InGaZnO4 quenched into the amorphous state at 3 K ps⁻¹, O atom (bonded to 1 In and 3 Ga; 3.97 Å from the defect) at interstitial H (charge +1; as a hydroxyl; nearest metals Ga at 2.4 Å, In at 2.6 Å, Zn at 2.7 Å, Zn at 2.7 Å and Ga at 2.9 Å)
functional: r²SCAN
remark: such values missed their lab check; a learned potential made the glass
¹⁷O quadrupole coupling constant (C_Q): -3.13 MHz
asymmetry ηQ of the quadrupole coupling tensor: 0.12